| Crystal | Space group | System | Functional | Remark | Isotropic ⁷³Ge hyperfine coupling a [MHz] | Axial ⁷³Ge hyperfine coupling b (A∥ = a + 2b) [MHz] |
|---|---|---|---|---|---|---|
| β-gallium(III) oxide | C2/m | complex formed by a Mg-for-Ga substitution and a Ge-for-Ga substitution, charge +1, spin 1/2, on the Ga site with 4 O at a mean 1.84 Å and the Ga site with 6 O at a mean 2.00 Å, about C1 symmetry, nucleus: Ge with 4 O at 1.73 to 1.77 Å, part of the defect, 3.71 Å from the atom with the most spin | DD-PBE0 on HSE06 geometries | the isotropic part lacks core polarization | 0.24 | -0.05 |